ordered BeTe₀.₆Se₀.₄ in I4̄m2; r2SCAN; refractive indices for light polarised (across c): 2.538; refractive indices for light polarised (along c): 2.532
Ca₂IrPd₃As₄ in P4̄m2; r2SCAN; quadrupole coupling size (Ir): 215 MHz; highest NQR line (Ir): 108 MHz
Ra₂PtAmO₆ in Fm3̄m; r2SCAN; site moments (Am): 4.57 μB
HgGa2Br8 in C2/m; r2SCAN+rVV10; field gradient Vzz (Hg): 9.20 ×10²¹ V/m²; field gradient's asymmetry (Hg): 0.62; quadrupole coupling size (Hg): 86.1 MHz; highest NQR line (Hg): 45.8 MHz
Ba₃BiHf₂O₉ in P3̄m1; r2SCAN; electrons per atom (filled shells, Hf 5d): 1.8; band centre from the valence band top (filled shells, Hf 5d): -4.15 eV; electrons per atom (filled shells, O 2p): 5.1; band centre from the valence band top (filled shells, O 2p): -3.15 eV
Ba₃NiO₄ in R3̄; r2SCAN+U; electron mass (in the ab plane): 14 m_e
Ca₈N₅ in F4̄3m; r2SCAN; nearest neighbours (Ca–N): 2.37 Å
NiSi(010)/Si(001), Cl interstitial at the interface, 0.84×10¹⁴ per cm²; r2SCAN (remark: another sort of site lies lower; an idealized interface; this method failed its lab check); segregation energy (from the interior of Si): -1.74 eV; segregation energy (from the interior of NiSi): -3.38 eV; shift of the electron barrier (doped less clean): -0.07 eV